Calculated properties

crystal & symmetry & case & method & minimum Zn–As interatomic distance in charge state -1 [Å] & Zn displacement from the ideal lattice site, charge state -1 [Å] \\
\hline
luzonite Ga3AlAs4 & P-43m & Zn on Al's site, an ordered alloy & HSE & 2.44 & 0.00 \\